First-principles data

At the r2SCAN+rVV10 level, wurtzite GaN co-doped with Mg (4.17% of cation sites) and Zr (4.17% of cation sites) (stress-free, one quasi-random Ga44Mg2Zr2N48 cell, single domain) shows a frozen-ion piezoelectric stress coefficient e33 of -0.87 C m⁻², an internal-strain term of e33 of 1.84 C m⁻² and an elastic constant C33 without internal-strain relaxation of 441 GPa.
According to r2SCAN+rVV10, Pca2₁ HfO2 with Ga on 12.5% and Nb on 12.5% of the cation sites (stress-free, one quasi-random Hf24Ga4Nb4O64 cell, single domain, axis 1 the long one and 3 along the polarization as counted from fluorite) (remark: functionals disagree widely) has a frozen-ion piezoelectric stress coefficient e33 of 0.58 C m⁻² and an internal-strain term of e33 of -2.44 C m⁻².